First-principles data

1. amorphous Ga-Zn mixed oxide with a molar Ga-to-Zn ratio of 1:5, Zn atom (neighbours O at 1.92, 1.97 and 2.00 Å; H at 1.67 Å; nearest metal Zn at 2.97 Å; 1.67 Å from the defect) at an O vacancy holding one H (charge +1; as H on metal; the missing O was bonded to 4 Zn; nearest metals Zn at 1.7 Å, Zn at 2.1 Å, Zn at 2.8 Å, Zn at 3.2 Å and Zn at 3.6 Å): HSE06 on r2SCAN geometries (remark: such values missed their lab check; a learned potential made the glass; includes a lasting rearrangement of the glass) quadrupole coupling C_Q of ⁶⁷Zn 11.3 MHz, field-gradient asymmetry η 0.65
2. SiF₄ adsorbed on RhSi(011) (MnP type, b < a < c setting) with Si termination: RPBE//rev-vdW-DF2 (remark: the same calculation in rev-vdW-DF2 missed its lab check) adsorption energy (negative if bound) 0.10 eV, formation energy (against HF(g), SiH4(g) and H2(g)) -4.53 eV
3. pair of neutral Li and Pb atoms in vacuum, lowest electronic state found, relative to the separate atoms: scalar-relativistic MP2 (remark: not checked against measurements) interaction energy (0.4 Å apart) 797.2 eV, interaction energy (0.45 Å apart) 578.0 eV, interaction energy (0.5 Å apart) 429.8 eV, interaction energy (0.6 Å apart) 253.4 eV
4. cluster of 4 Rh atoms on the bare monoclinic HfO₂(-111) surface, lowest form found, unreacted with the surface: rev-vdW-DF2 (remark: the same calculation in r2SCAN+rVV10 missed its lab check) energy per atom relative to the bulk metal 2.07 eV, binding energy per atom against free atoms (positive if bound) 4.04 eV, energy to split into adsorbed clusters of 2 and 2 atoms 1.70 eV
5. freestanding AlN thin film with (0001) orientation and 3 cation layers derived from the wurtzite structure (P63mc), bare, faces named by its polarization as cut: r2SCAN+rVV10 (remark: not checked against measurements; the film left that phase as it relaxed, and what it became depends on the search) mean cation Bader charge in cation layer 1 (counted from the polarization's positive face) 2.42 e, mean cation Bader charge in cation layer 2 (counted from the polarization's positive face) 2.44 e, mean cation Bader charge in cation layer 3 (counted from the polarization's positive face) 2.42 e
6. w-AlN:(Mg,O) with Mg substituting 8.33% of cations and O substituting 8.33% of anions, stress-free, one quasi-random Al44Mg4N44O4 cell, uniform polarization reversal through the layered hexagonal structure: r2SCAN (remark: not checked against measurements) switching barrier 194.2 meV per formula unit, energy of the reversed state relative to the start, with the dopants left in place 0.7 meV per formula unit
7. WCl₅* + Al* -> WCl₄* + AlCl* on W (110): optB88-vdW//rev-vdW-DF2 (remark: the same calculation in rev-vdW-DF2 missed its lab check; only an estimate, as no saddle converged) activation barrier from the separately adsorbed reactants 0.03 eV
8. 4H-SiC (space group P63mc), Ag on Si's site, on the hexagonal site of Si, net spin 3 μB at charge 0 and 2 μB at charge -1: HISS (remark: the spin is unsure; such values missed their lab check) relaxation energy (charge 0, from the geometry of charge -1) 0.29 eV, Huang Rhys factor (charge 0, from the geometry of charge -1) 4.8, effective phonon energy (charge 0, along the 0/-1 configuration coordinate) 50 meV, relaxation energy (charge -1, from the geometry of charge 0) 0.29 eV, Huang Rhys factor (charge -1, from the geometry of charge 0) 4.7, effective phonon energy (charge -1, along the 0/-1 configuration coordinate) 52 meV